Computed values

Within HSE06, an indium dangling bond with two As neighbours and one O neighbour plus an added Cl atom, near an Al2O3/InAs(001) (In-terminated) interface (0.5 Å inside InAs from interface 2, where its bottom cation-terminated (001) surface meets Al2O3) (remark: one site in one model; a nearby site is lower; a lower state of another sort isn't counted; the site was built around H, so may be tight; a lower structure may be missing; includes a wider rearrangement of the stack; not checked against measurements) is found to have a ΔE_rxn for passivation at EF = (EC + EV)/2 of InAs (molecular Cl2 reservoir, negative = exothermic) of -0.43 eV and a HCl-based passivation reaction energy with 1/2 H2 by-product (negative if exothermic), Fermi energy at mid-gap of InAs of 0.55 eV.